DFT results

r²SCAN+rVV10 predicts that the reaction B2H6(g) → BH3* + BH3(g) (dissociative adsorption) at the two atoms of one dimer (bare Si and bare Si) on Cl-terminated Si(001)-(2×1) except at the reaction site (A = 2.36 nm² per surface cell) has a ΔZPE_ads before reaction of 0.03 eV and a zero-point vibrational contribution to the energy of reaction, from isolated reactants to isolated products of -0.18 eV.

r²SCAN+rVV10 predicts that the reaction InMe3 → InMe2* + Me* (dissociative adsorption) on clean copper (111) surface (A = 0.88 nm² per surface cell) has a ΔZPE_ads before reaction of 0.00 eV and a zero-point vibrational energy (ZPVE) correction to the reaction energy of the product relative to the separated reactants of 0.00 eV.

r²SCAN+rVV10 predicts that the etch step *HfF3 + HF(g) → *HfF3-F + H (on 1 OH) (HF splitting its H-F bond; once the site has reacted with 3 HF) on clean (001)-oriented slab of monoclinic HfO2 (surface area of 1.06 nm² per cell) (remark: the surface is metastable, as it has a lower form) has a zero-point energy correction to the pre-reaction adsorption energy of 0.08 eV and a zero-point vibrational energy correction to the reaction energy, separated reactants to product of 0.14 eV.

r²SCAN+rVV10 predicts that the etch step F2(g) → F (on a further Si) + F (on the site's own Si and its neighbour Ge), with the surface's Si-Ge parted (the first reaction of F2 near the Si-Si back bond of (*Ge)(*GeF)(*Si)SiF) on (2×1)-reconstructed Si0.5Ge0.5(100) surface with each dimer atom terminated by one fluorine atom (at a site with one Si that starts bonded to F at 1.59, Si at 2.35, Ge at 2.39 and Ge at 2.47 Å, 1.22 nm² cell) (remark: one random arrangement of the alloy) has a ZPE correction to E_ads (before reaction) of 0.03 eV and a change in zero-point energy from the separated reactants to the product of 0.06 eV.